Computed values

Formula  Symmetry  Case  Theory  Result
double perovskite Ba$_{2}$MgWO$_{6}$  -  under biaxial strain of -0.8% in the (001) plane  optB88-vdW  strain energy per atom 1.272 meV atom⁻¹; mean in-plane normal stress in the tension-positive convention -1.941 GPa
Sr$_{2}$ZrSnO$_{6}$  #87  biaxially strained by +1.5% in the (001) plane, cell otherwise fixed  r²SCAN  strain energy per atom 6.276 meV atom⁻¹; mean in-plane normal stress in the tension-positive convention 5.017 GPa
SnGe$_{2}$SiO$_{8}$  #35  under biaxial strain of +2% in the (001) plane  MACE-MPA-0+D3(BJ) (machine-learned potential)  strain energy per atom 8.423 meV atom⁻¹; mean in-plane normal stress in the tension-positive convention 6.565 GPa
ScInN2  P3m1  +1.5% biaxial strain in the (0001) plane, other dimensions held  GGA-PBEsol  strain energy per atom 6.657 meV atom⁻¹; mean in-plane normal stress in the tension-positive convention 4.891 GPa
rutile TiO2  P42/mnm  +2% uniaxial strain along [100]  Buckingham (force field)  strain energy per atom 1.949 meV atom⁻¹; σ$_{uniaxial}$ (tensile > 0) 3.128 GPa
SnGeTi2O8  Pmmm  +1.6% uniaxial strain along [001], other dimensions held  MACE-MPA-0 (machine-learned potential)  strain energy per atom 3.262 meV atom⁻¹; σ$_{uniaxial}$ (tensile > 0) 5.803 GPa
SnTe  -  ultrathin sheet, uniaxial strain of +1.5% in the sheet plane, transverse to the shortest primitive vector, no Poisson relaxation  PET-OMat-S (machine-learned potential)  strain energy per atom 1.424 meV atom⁻¹; uniaxial stress as force per unit width (positive for tension) 0.573 N/m
GeSiO$_{4}$  #109  under biaxial strain of -1% in the (001) plane  rigid-ion Morse (force field)  strain energy per atom 2.598 meV atom⁻¹; mean in-plane normal stress in the tension-positive convention -4.770 GPa